First-principles data

Task: estimate the ωB97M-V/SMD//B3LYP-D4 with no outer waters result for the aqueous [Mn(C2H5O7P2)(H2O)4]⁻ ion (octahedral, sextet, ligand bound by 2 phosphoryl O, protonated at alcohol O and phosphoryl O; ligand, in any protonation state: 1-hydroxyethane-1,1-diphosphonate).
Answer: ε_HOMO -8.784 eV, lowest virtual orbital energy ε_L (possibly a diffuse state) 0.581 eV, implicit-solvent free energy of solvation -509.6 kJ mol⁻¹ and electric dipole moment μ (centre-of-mass origin) 24.79 D

Q: What does ωB97M-V/SMD//B3LYP-D4 with no outer waters give for [Y(C6H5O2)(H2O)6]²⁺ dissolved in water (dodecahedral, singlet, ligand bound by 1 phenolic O and 1 phenolic OH, protonated at coordinated phenolic O; ligand, in any protonation state: catecholate)?
A: The ε_HOMO is -7.960 eV, the lowest virtual orbital energy ε_L (possibly a diffuse state) is 0.350 eV, the implicit-solvent free energy of solvation is -914.0 kJ mol⁻¹ and the electric dipole moment μ (centre-of-mass origin) is 15.99 D.